First-principles data

Crystal	Space group	Case	Method	Energy relative to the unstrained cell [meV/atom]	Uniaxial stress, positive in tension [GPa]
ordered WSe$_{0.25}$Te$_{1.75}$	#8	-0.8% strain applied along the [001] axis	rVV10	0.625	-0.968